Calculated properties

| Formula | Functional | Directionally averaged hole effective mass (harmonic mean) [mₑ] |
|---|---|---|
| pyrochlore indium pyrosilicate | vdW-DF | 1.610 |